Calculated properties

monoclinic Sr₃IrC₃P₂N [Pm, #6] | SCAN0 | calculated E_g 1.3 eV